First-principles data

With r2SCAN+rVV10, we obtain for the band of the Hf-N stretch of N bonded to two C and Hf (mixed with the N-C stretch of CH2 bonded to C and N; the lower in wavenumber of 2 such; one mode per cell) at the reacting site after the step Ge-H* + Hf(NEtMe)4 → Ge-Hf(NEtMe)3* + HNEtMe on Ge(100)-(2×1), with one H on each dimer atom (1.3 nm² cell) (remark: the product may have lower forms) a vibrational frequency in the harmonic approximation of 512 1/cm and a ν̃_harm with H replaced by ²H of 461 1/cm.
Calculations on the band of the bend of OH bonded to Si (mixed with the Si-O stretch of OH bonded to Si; the 4th highest in wavenumber of 4 such; one mode per cell) at the reacting site after the step O-Ru(C5H5)* + HCOOH → O-Ru(O2CH)* + CpH (earlier: RuCp2 binds at O-H and loses Cp as CpH) on OH-terminated α-cristobalite SiO2(101) with 4.9 single Si-OH groups per nm² (1.6 nm² cell) with rev-vdW-DF2 (remark: such values missed their lab check in r2SCAN+rVV10; the product may have lower forms) yield a vibrational frequency in the harmonic approximation of 854 1/cm.
With r2SCAN, we obtain for a defect pair of rhenium at the tungsten position and hydrogen in an interstitial position in 2H-tungsten(IV) selenide (2H polytype, at the measured lattice, charge 0, C2v symmetry, local vibrational mode: the highest of 3, an asymmetric W-H-W stretch) a vibrational frequency in the harmonic approximation of 1415 1/cm and a harmonic frequency with the defect's H replaced by D of 1004 1/cm.
Calculations on the band of the symmetric C-H stretch of CH3 bonded to C (mixed with the antisymmetric C-H stretch of CH3 bonded to O; 2 modes per cell) at the reacting site after the step Si-H* + Hf(MeCp)2Me(OMe) → Si-Hf(MeCp)2(OMe)* + CH4 on Si(100)-(2×1), with one H on each dimer atom (1.2 nm² cell) with r2SCAN+rVV10 (remark: the product may have lower forms) yield an intensity-weighted band center in the harmonic approximation of 3014 1/cm, a 0→1 transition wavenumber (Morse oscillator estimate) of 2883 1/cm and a ν̃_harm with H replaced by ²H of 2168 1/cm.
With PBEsol, we obtain for the band of the rock of CH3 bonded to N (the highest in wavenumber of 4 such; 3 modes per cell) at the reacting site after the step C-H* + Hf(NMe2)4 → C-Hf(NMe2)3* + HNMe2 on H/diamond(111) (one H on each outermost C) (0.9 nm² cell) (remark: the product may have lower forms) an intensity-weighted band center in the harmonic approximation of 1227 1/cm.
With rev-vdW-DF2, we obtain for the band of the symmetric Ru-Al stretch of Al bonded to two C and three Ru (mixed with the motion of the slab's own bonds; one mode per cell) at the reacting site after the step AlMe3 → AlMe2* + Me* on Ru(0001) with no preadsorbed species (1.0 nm² cell) (remark: such values missed their lab check in r2SCAN+rVV10; the product may have lower forms) a vibrational frequency in the harmonic approximation of 294 1/cm.
With r2SCAN, we obtain for C on S's site next to C on S's site in 2H-MoS2 in P63/mmc (2H polytype, at the measured lattice, charge -2, D3h symmetry, local vibrational mode: the 4th highest of 4, mostly of atoms other than the defect's C and C, in a phonon gap) (remark: its lab check passed, but had no case like this) a vibrational frequency in the harmonic approximation of 249 1/cm and a wavenumber ν̃ in the harmonic approximation with both defect C atoms labelled with C-13 instead of C-12 of 249 1/cm.
Calculations on a defect pair of silver at the zinc position and aluminum at the zinc position in wurtzite zinc monoxide (charge 0, C1 symmetry, local vibrational mode: the 5th highest of 8, mostly of atoms other than the defect's Al, in a phonon gap) with r2SCAN (remark: its lab check passed, but had no case like this) yield a vibrational frequency in the harmonic approximation of 342 1/cm and a harmonic wavenumber after ¹⁶O → ¹⁸O isotopic substitution of one oxygen atom 1.75 Å from the defect's aluminum of 336 1/cm.
With PBEsol at r2SCAN's lattice, we obtain for a defect pair of phosphorus at the tellurium position and hydrogen in an interstitial position in zinc-blende cadmium(II) telluride (charge 0, C3v symmetry, local vibrational mode: the 3rd highest of 4, 2-fold degenerate) (remark: the structure may be metastable in r2SCAN) a harmonic vibrational frequency (64-site supercell, single k-point) of 280 1/cm.
Calculations on a defect pair of nitrogen at the oxygen position and zirconium at the lanthanum position in hexagonal lanthanum sesquioxide in P-3m1 (charge -2, at a 6-fold site of O, Cs symmetry, local vibrational mode: the only one, mainly a stretch of Zr-N) with PBEsol at r2SCAN's lattice (remark: its lab check passed, but had no case like this) yield a vibrational frequency in the harmonic approximation of 576 1/cm.
Calculations on the band of the antisymmetric C-H stretch of CH3 bonded to Pt (4 modes per cell) at the reacting site after the step Pt(MeCp)Me3 → Pt(MeCp)Me2* + Me* on Ir(111) with no preadsorbed species (1.0 nm² cell) with PBEsol (remark: such values missed their lab check in r2SCAN+rVV10; other bonds also changed, which the equation doesn't show; the product may have lower forms) yield an intensity-weighted band center in the harmonic approximation of 3039 1/cm.
With HSE06 at r2SCAN's lattice, we obtain for beryllium at the gallium position in CuAu-type InGaAs2 (In and Ga in alternate (001) planes (the real alloy is mostly random), charge -1, D2d symmetry, local vibrational mode: the 2nd highest of 2) a harmonic vibrational frequency (64-site supercell, single k-point) of 435 1/cm.
Calculations on the band of the bend of OH bonded to three Al (mixed with the antisymmetric Al-O stretch of OH bonded to three Al; the lower in wavenumber of 2 such; 7 modes per cell) on hydroxylated α-Al2O3(0001), with 5.1 terminal OH and 5.1 bridging OH per nm² (1.4 nm² cell) with PBEsol (remark: such values missed their lab check in r2SCAN+rVV10) yield an intensity-weighted band center in the harmonic approximation of 648 1/cm.
With PBEsol, we obtain for the band of the C-C stretch of CH bonded to two C and Rh (mixed with the bend of CH bonded to two C and Rh; skeletal bend at CH bonded to two C and Rh; the 3rd highest in wavenumber of 3 such; one mode per cell) at the reacting site after the step RuCp2 → Ru(C5H5)* + C5H5* on Rh(111) with no preadsorbed species (1.0 nm² cell) (remark: such values missed their lab check in r2SCAN+rVV10; the product may have lower forms) a vibrational frequency in the harmonic approximation of 913 1/cm.
Calculations on As on Si's site next to interstitial N in 4H-SiC in P63mc (4H polytype, charge 0, C1 symmetry, local vibrational mode: the 2nd highest of 2) with r2SCAN (remark: may lie within the host's longitudinal optical band) yield a vibrational frequency in the harmonic approximation of 980 1/cm and a harmonic LVM frequency (defect nitrogen as ¹⁵N instead of ¹⁴N) of 972 1/cm.
Calculations on the band of the rock of CH3 bonded to N (the highest in wavenumber of 3 such; 2 modes per cell) at the reacting site after the step N-H* + HfCp(NMe2)3 → N-Hf(C5H5)(NMe2)2* + HNMe2 on (0001) surface of β-Si3N4 bearing 6.0 NH2 and 6.0 NH per square nanometer (1.5 nm² cell) with rev-vdW-DF2 (remark: such values missed their lab check in r2SCAN+rVV10; the product may have lower forms) yield an intensity-weighted band center in the harmonic approximation of 1226 1/cm.
Calculations on a defect pair of silicon at the gallium position and silicon at the gallium position in cubic gallium monophosphide (charge 0, Cs symmetry, local vibrational mode: the highest of 6, shared by the defect's Si and Si) with PBEsol at r2SCAN's lattice (remark: the structure may be metastable in r2SCAN) yield a harmonic vibrational frequency (64-site supercell, single k-point) of 500 1/cm.
With r2SCAN, we obtain for a defect pair of phosphorus at the silicon position and titanium at the hafnium position in hafnon (hafnium(IV) silicate) (charge -1, Cs symmetry, local vibrational mode: the only one, mainly a stretch of O-P) (remark: its lab check passed, but had no case like this; may lie within the host's longitudinal optical band) a vibrational frequency in the harmonic approximation of 1160 1/cm and a harmonic wavenumber after ¹⁶O → ¹⁸O isotopic substitution of one oxygen atom 1.51 Å from the defect's phosphorus of 1130 1/cm.
Calculations on Si on Ga's site next to a vacancy of Ga in zinc-blende GaAs in F-43m (charge -2, Cs symmetry, local vibrational mode: the highest of 3) with RPBE at r2SCAN's lattice yield a harmonic vibrational frequency (64-site supercell, single k-point) of 395 1/cm.
With PBEsol, we obtain for the band of the antisymmetric Hf-N stretch of N bonded to two C and Hf (mixed with the rock of CH3 bonded to N; symmetric N-C stretch of CH3 bonded to N; 2 modes per cell) at the reacting site after the step Si-H* + Hf(NMe2)4 → Si-Hf(NMe2)3* + HNMe2 on H-terminated Si0.5Ge0.5(100)-(2×1) (one H per dimer atom) (1.2 nm² cell) (remark: one random arrangement of the alloy; the product may have lower forms) an intensity-weighted band center in the harmonic approximation of 529 1/cm.
Calculations on the band of the symmetric W-F stretch of F bonded to Mo and W (one mode per cell) at the reacting site after the step WF5* → WF4* + F* (earlier: WF6 dissociates at its bond to F) on bare Mo(110) (1.1 nm² cell) with r2SCAN+rVV10 (remark: such values missed their lab check in r2SCAN+rVV10; other bonds also changed, which the equation doesn't show; the product may have lower forms) yield a vibrational frequency in the harmonic approximation of 525 1/cm.
With RPBE at r2SCAN's lattice, we obtain for a defect pair of scandium at the gallium position and a native nitrogen interstitial in wurtzite gallium mononitride (charge -1, C1 symmetry, local vibrational mode: the 2nd highest of 5) (remark: the structure may be metastable in r2SCAN) a vibrational frequency in the harmonic approximation of 800 1/cm.
Calculations on a defect pair of nitrogen at the selenium position and a missing selenium atom in zinc-blende ZnSe in F-43m (charge -1, Cs symmetry, local vibrational mode: the 2nd highest of 4) with PBEsol at r2SCAN's lattice (remark: the structure may be metastable in r2SCAN) yield a harmonic vibrational frequency (64-site supercell, single k-point) of 519 1/cm.
With rev-vdW-DF2, we obtain for the band of the symmetric Mo-O stretch of O bonded to Mo (one mode per cell) at the reacting site before the step O-MoO2Cl* + H2O → O-MoO2(OH)* + HCl (earlier: MoO2Cl2 binds at O-H and loses Cl as HCl) on amorphous InGaZnO4 surface with 6.9 OH groups per nm² (1.2 nm² cell) (remark: such values missed their lab check in r2SCAN+rVV10; one small patch, and a learned potential made the glass) a vibrational frequency in the harmonic approximation of 954 1/cm.
Calculations on a defect pair of beryllium at the indium position and antisite phosphorus on the indium sublattice in zinc-blende indium monophosphide in F-43m (charge -1, Cs symmetry, local vibrational mode: the 2nd highest of 13 found about its light atoms) with RPBE at r2SCAN's lattice (remark: further local modes may be missing; the cell may be too small) yield a harmonic vibrational frequency (64-site supercell, single k-point) of 488 1/cm.
With HSE06, we obtain for a defect pair of carbon at the boron position and magnesium at the boron position in hexagonal boron nitride (at the measured lattice, charge 0, C1 symmetry, local vibrational mode: the only one, mainly a stretch of N-C) (remark: may lie within the host's longitudinal optical band) a vibrational frequency in the harmonic approximation of 1622 1/cm.
With rev-vdW-DF2, we obtain for the band of the skeletal bend at C bonded to Mo and O (mixed with the skeletal bend at Mo bonded to three Al and five C; the 4th highest in wavenumber of 4 such; one mode per cell) at the reacting site after the step Mo(CO)6 → Mo(CO)5* + CO* on Al(111) with no preadsorbed species (1.1 nm² cell) (remark: such values missed their lab check in r2SCAN+rVV10; the product may have lower forms) a vibrational frequency in the harmonic approximation of 328 1/cm.
With r2SCAN+rVV10, we obtain for a loss peak (mostly the antisymmetric N-H stretch of weakly hydrogen-bonded NH2 bonded to Hf) in the infrared difference spectrum (after less before, reacting groups only, field normal to the surface, 20 cm-1 line width) of the step N-H* + N-Hf(NH2)3* → (N)2Hf(NH2)2* + NH3 (earlier: HfCl4 binds at N-H and loses Cl as HCl, then NH3 replaces the grafted group's Cl with NH2, releasing HCl (three times)) on (NH2 + H)/AlN(10-10) at full coverage (one NH2 atop each surface Al, one H atop each surface N) (0.9 nm² cell) (remark: the product may have lower forms) a vibrational frequency in the harmonic approximation of 3537 1/cm.
Calculations on the band of the Si-Cl stretch of Cl bonded to Si (one mode per cell) at the reacting site before the step Cl* + H* → HCl(g) (at the two atoms of one dimer (Si-Cl and Si-H)) on otherwise clean Si0.75Ge0.25(001)-2×1 (2.4 nm² cell) with rev-vdW-DF2 yield a vibrational frequency in the harmonic approximation of 492 1/cm.